Simulation summary

crystal  space group  case  theory  remark  result
gas-phase dissociative attachment (e + TiF2(OH)2 → OH + TiF2(OH)⁻)  -  -  PBE0-D3(BJ)//ωB97X-D3(BJ)  not checked against measurements  thermochemical threshold energy at 0 K 3.86 eV
Si3N4 (amorphous)  -  reaction Si-N + HF → Si-F + H-N of one molecule with one Si-N bond, bond selected as typical, Si–N distance 1.75 Å, first shell of 4 N for the attacked Si and 3 Si for the leaving N, Si–N–Si angles involving the bond 113°, 123°  r2SCAN on r2SCAN+rVV10 geometries  the same calculation in r2SCAN+rVV10 missed its lab check on reaction energies; a learned potential made the glass; other bonds change too; the molecule splits at another bond first; the attacked bond doesn't fully break  reaction energy (from the free gas and the empty glass, negative if favourable) 0.03 eV
NH3 on the Si-terminated (021) facet of TiSi2 in the C49 structure (axis convention a < c < b)  -  -  rev-vdW-DF2  -  zero-point energy change on adsorption 0.11 eV; net Bader charge on the adsorbate 0.02 e; work function change on adsorption (one adsorbate per 1.36 nm²) -0.51 eV; highest harmonic wavenumber of the adsorbate 3419 cm-1
ZrSi  Cmcm  randomly placed Zr vacancies, 6.2 per 100 lattice sites, or 12% of the Zr sites  LDA on PBEsol geometries  -  density of states at the Fermi level 0.44 states/(eV atom)
gas-phase reaction B(NEtMe)3 + NH3 → B(NH2)(NEtMe)2 + HNEtMe  -  -  PBE0-D3(BJ)  not checked against measurements; the barrier from the reactants' complex may be much higher  activation enthalpy at 298 K (one step, from separated reactants) 109.6 kJ/mol; activation entropy at 298 K and 1 bar (one step, from separated reactants) -157 J/(mol K)
a-SiO2 with a free-OH surface coverage of 1.4 groups/nm²  -  etch step (*O)3Si(OH) + HF(g) → (*O)3SiF + H2O(g) (HF replacing OH), Si site with initial Si-O bond lengths of 1.62, 1.63, 1.65 and 1.66 Å, cleavage of the 1.62 Å bond, 1.45 nm² surface cell  transition-state theory on HSE06-D3(BJ)//r2SCAN+rVV10 with a ωB97M-V cluster correction  r2SCAN+rVV10 missed its lab check on barriers; one patch of a glass that a learned potential made; one site of one small amorphous model; the surface is metastable, as it has a lower form  log10 of the rate of crossing the barrier in s⁻¹ (from the gas at 1 Torr, per free site, 25 °C) -8.0; log10 of the rate of crossing the barrier in s⁻¹ (from the gas at 1 Torr, per free site, 250 °C) -3.6; log10 of the rate of crossing the barrier in s⁻¹ (from the gas at 1 Torr, per free site, 600 °C) -1.2; log10 of the rate constant of crossing the barrier in s⁻¹ (from the adsorbed state, 25 °C) -4.6; log10 of the rate constant of crossing the barrier in s⁻¹ (from the adsorbed state, 250 °C) 2.4; log10 of the rate constant of crossing the barrier in s⁻¹ (from the adsorbed state, 600 °C) 6.0
gas-phase reaction IrF6 → IrF5 + F  -  -  CCSD(T)//PBE0-D3(BJ)  not checked against measurements  reaction enthalpy at 298 K 293.1 kJ/mol
freestanding HfO2 membrane with (110) faces and 12 cation layers, derived from the tetragonal P42/nmc polymorph  -  pristine surface, indexed using lattice parameters 3.6, 3.6 and 5.2 Å  r2SCAN on r2SCAN+rVV10 geometries  not checked against measurements  energy of the crystal that it was cut from relative to the bulk monoclinic (P21/c) phase 147.5 meV per cation